First-principles data

single-layer SnSe₂/Hf(0001) interface | r²SCAN+rVV10 (remark: the sheet didn't stay whole) | ideal work of separation (unrelaxed): 6.664 J/m^2 | interlayer spacing at the contact: 1.915 Å | work function Φ of the contact: 4.572 eV | VL shift on addition of the two-dimensional layer: 1.179 eV
WZr on amorphous ZrO2 | r²SCAN with HSE06 band edges (remark: a learned potential made the glass; doubtful) | ΦBp: 4.18 eV
Au/AlP(110) metal-semiconductor junction | DFT-r2SCAN | γ_int: 0.67 J/m^2
Os/CdTe(001) metal-semiconductor junction | r²SCAN with HSE06 band edges (remark: this method failed a lab check: a barrier's change between two contacts on one III–V crystal; this method failed a lab check: a barrier's change between two nitrides or other such compounds on Si or Ge) | ΦBn: 0.53 eV | ΦBp: 0.72 eV